Computed values

substitutionally Se-doped Σ5 (210)[001] symmetric tilt GB in fcc Cu, GB coverage of one Se atom per 0.14 nm², uniaxial strain along the GB normal at 0 K with no lateral strain, 30-site bicrystal supercell, shortest dimension 3.6 Å, 12 Å between GBs, zero strain at the solute-free bicrystal length, positive in tension by PBEsol (remark: not fully relaxed; a rearranged structure's, as it has already given way in part) -> tensile stress at 11.25% strain 5.9 GPa, tensile stress at 12% strain 5.2 GPa, tensile stress at 19.5% strain 3.9 GPa, tensile stress at 21% strain 6.8 GPa